Simulation summary

| Compound | Space group | Case | Functional | Volume [Å³/atom] |
|---|---|---|---|---|
| Na3AuTe2 | I4132 | +1.2% [111] uniaxial strain | PBEsol | 30.0 |